At the HSE06 hybrid DFT level, V_O with added H near the a-SiO2/a-InGaZnO4 interface (1.6 Å deep in a-SiO2, measured from interface 1) (remark: one site in one model; shallow levels aren't counted; the passivant doesn't stay bonded at the defect) shows a charge state stable throughout the band gap of amorphous InGaZnO4 of 3 e.
According to DFT-LDA, sphalerite-type AlN with Y occupying 25% of the cation sublattice (0 GPa, Al36Y12N48 quasirandom supercell, single configuration) (remark: not checked against measurements) has an energy difference from the wurtzite phase, E − E_wurtzite of 112.8 meV per formula unit.